According to DFT (LDA), TaZrSe4 (space group P-3m1) (on the lattice of TaMoSe4) has a density of states within about 0.4 eV of the Fermi energy of 0.641 states/eV per atom.
According to DFT (r2SCAN), orthorhombic LiTiWO₅ (space group #38) (remark: doubtful) has a density of states within about 0.4 eV of the Fermi energy of 0.287 states/eV per atom.
According to RPBE, trigonal VSi₅C₆ (space group #156) has a density of states within about 0.4 eV of the Fermi energy of 0.163 states/eV per atom, a spin polarization near the Fermi level of 38.95 % and a highest spin magnetic moment among all atomic sites of 0.721 μB.
At the vdW-DF-cx level, Ni4SiGe3 (space group Pmn21) shows a density of states within about 0.4 eV of the Fermi energy of 0.285 states/eV per atom.
According to DFT (PBEsol), rhombohedral TiTa₂NbCo₈ (space group #160) has a density of states within about 0.4 eV of the Fermi energy of 1.411 states/eV per atom, a spin polarization near the Fermi level of -6.00 % and a highest spin magnetic moment among all atomic sites of 0.220 μB.
At the DFT (LDA) level, orthorhombic TiAl (space group #47) (P4/mmm site ordering) shows a density of states within about 0.4 eV of the Fermi energy of 0.912 states/eV per atom.
At the PW91 level, monoclinic CrMnV₂O₇ (space group #5) shows a density of states within about 0.4 eV of the Fermi energy of 0.240 states/eV per atom, a spin polarization near the Fermi level of 89.43 % and a highest spin magnetic moment among all atomic sites of 4.063 μB.
According to DFT (PBEsol), trigonal TaCrAl₁₀ (space group #149) (remark: doubtful) has a density of states within about 0.4 eV of the Fermi energy of 0.358 states/eV per atom.
According to DFT (PBEsol), MnFeNi6 (space group P4/mmm) (-2.25% biaxial strain in the (110) plane) has a density of states within about 0.4 eV of the Fermi energy of 0.908 states/eV per atom, a spin polarization near the Fermi level of -15.93 %, a highest spin magnetic moment among all atomic sites of 3.083 μB and an average of the two in-plane principal stresses (tension taken as positive) of -10.07 GPa.
At the MS2 level, hexagonal TiNbVN₃ (space group #187) (P6̄m2 configuration, 0% heteroatomic pairs) shows a density of states within about 0.4 eV of the Fermi energy of 0.436 states/eV per atom.
According to BLYP, trigonal TiCrAlC (space group #156) has a density of states within about 0.4 eV of the Fermi energy of 0.636 states/eV per atom.
At the DFT (LDA) level, cubic Fe₃N₄ (space group #227) (with the lattice vectors of Fe₃O₄) shows a density of states within about 0.4 eV of the Fermi energy of 0.757 states/eV per atom, a spin polarization near the Fermi level of -22.75 % and a highest spin magnetic moment among all atomic sites of 2.219 μB.
At the DFT (PBE) level, TaNb2TiCo8 (space group P3m1) (+1.5% uniaxial strain along [0001]) shows a density of states within about 0.4 eV of the Fermi energy of 1.508 states/eV per atom, a spin polarization near the Fermi level of -9.84 %, a highest spin magnetic moment among all atomic sites of 0.752 μB, an energy difference ΔE with respect to the unstrained lattice of 2.666 meV atom⁻¹ and a tension-positive uniaxial stress of 4.361 GPa.
At the WC level, hexagonal NbV₄C₃ (space group #194) (at p = 5 GPa) shows a density of states within about 0.4 eV of the Fermi energy of 0.616 states/eV per atom.
According to rev-vdW-DF2, orthorhombic Mo₃SnTe₈ (space group #25) (under +2.25% shear between [100] and [001]) has a density of states within about 0.4 eV of the Fermi energy of 0.388 states/eV per atom, an energy difference ΔE with respect to the unstrained lattice of 1.317 meV atom⁻¹ and a shearing stress of 0.741 GPa.
According to PBE+D3(BJ), monoclinic NbW₃S₃Se₅ (space group #6) ((001) in-plane biaxial strain of +3.6%) has a density of states within about 0.4 eV of the Fermi energy of 0.237 states/eV per atom, an energy difference ΔE with respect to the unstrained lattice of 34.65 meV atom⁻¹ and an average of the two in-plane principal stresses (tension taken as positive) of 7.646 GPa.
At the r²SCAN+rVV10 level, Ca2Mn2N (space group P4/mmm) shows a density of states within about 0.4 eV of the Fermi energy of 0.632 states/eV per atom.
According to DFT (PBE), orthorhombic HfTi₂VS₈ (space group #47) ((100) in-plane biaxial strain of -2%) (remark: doubtful: the average over energy may be far from the value at the Fermi level itself, and can even change the other way) has a density of states within about 0.4 eV of the Fermi energy of 0.385 states/eV per atom and a spin polarization near the Fermi level of 57.62 %.
At the GFN1-xTB (tight binding) level, cubic MgTi₂O₄ (space group #227) ((001) in-plane biaxial strain of -1.6%) shows a density of states within about 0.4 eV of the Fermi energy of 0.936 states/eV per atom, an energy difference ΔE with respect to the unstrained lattice of 1.063 meV atom⁻¹ and an average of the two in-plane principal stresses (tension taken as positive) of -1.456 GPa.
At the DFT (r2SCAN) level, Y2Pd8GaAl (space group Cmmm) shows a density of states within about 0.4 eV of the Fermi energy of 0.342 states/eV per atom.
At the DFT (r2SCAN) level, Ga6NSb5 (space group Cm) shows a density of states within about 0.4 eV of the Fermi energy of 0.162 states/eV per atom.
According to optB88-vdW, orthorhombic TaW₂MoS₈ (space group #25) has a density of states within about 0.4 eV of the Fermi energy of 0.276 states/eV per atom.
According to revPBE, orthorhombic Ti₃Mo₅N₈ (space group #25) (+3% strain along the [001] axis, no transverse cell relaxation) has a density of states within about 0.4 eV of the Fermi energy of 0.347 states/eV per atom.
According to SCAN, hexagonal Na₅LiSe₆ (space group #189) (at p = 6 GPa) (remark: doubtful: the k-mesh, or the interpolation on it, may be too coarse) has a density of states within about 0.4 eV of the Fermi energy of 0.245 states/eV per atom.
At the BLYP level, monoclinic CoNi₂B₃ (space group #12) shows a density of states within about 0.4 eV of the Fermi energy of 0.410 states/eV per atom and a total-energy difference E − E(ordered Amm2) of -1.909 meV atom⁻¹.
At the PBE+D3(BJ) level, W3VS8 (space group Pmm2) (+0.8% uniaxial strain along [100]) shows a density of states within about 0.4 eV of the Fermi energy of 0.235 states/eV per atom, an energy difference ΔE with respect to the unstrained lattice of 0.716 meV atom⁻¹ and a tension-positive uniaxial stress of 1.761 GPa.
At the rev-vdW-DF2 level, orthorhombic CrTeO₆ (space group #31) (with the lattice vectors of MoTeO₆) (remark: doubtful) shows a density of states within about 0.4 eV of the Fermi energy of 0.342 states/eV per atom.
At the DFT (PBE) level, TiTaWCo9 (space group P4mm) shows a density of states within about 0.4 eV of the Fermi energy of 0.997 states/eV per atom.
At the DFT (PBE) level, Hf3Nb2Ga3 (space group P63/mcm) shows a density of states within about 0.4 eV of the Fermi energy of 0.547 states/eV per atom.
According to WC, monoclinic Ta₈Nb₂Ge₅ (space group #12) (remark: doubtful: the cells may differ in a second way, such as a distortion that only some of them made, so their differences needn't come from the stated change) has a density of states within about 0.4 eV of the Fermi energy of 0.506 states/eV per atom.
At the DFT (PBE) level, Nb3CN2 (space group C2/m) (-2.25% biaxial strain in the (001) plane, other dimensions held) shows a density of states within about 0.4 eV of the Fermi energy of 0.408 states/eV per atom, an energy difference ΔE with respect to the unstrained lattice of 26.69 meV atom⁻¹ and an average of the two in-plane principal stresses (tension taken as positive) of -18.26 GPa.
According to DFT (PBE), orthorhombic Ti₈CN₃ (space group #21) ((001) in-plane biaxial strain of +3%) has a density of states within about 0.4 eV of the Fermi energy of 0.513 states/eV per atom.